According to GGA-PBEsol, Sn2Ga3Rh4 [R-3m] has an enthalpy of formation of -0.6 eV/atom. At the r²SCAN level, Co4FeMnGe2 [P4/mmm] shows an enthalpy of formation of -0.3 eV/atom.